* Mg + Mo system (two neutral atoms in free space), lowest-energy electronic solution found, classical scattering integral over the repulsive part of the pair potential, energy as E<sub>CM</sub>: scalar-relativistic PBE0 (remark: not checked against measurements) MTCS at 100 eV 3.68 Å², MTCS at 300 eV 2.07 Å², MTCS at 1000 eV 1.00 Å², MTCS at 3000 eV 0.474 Å²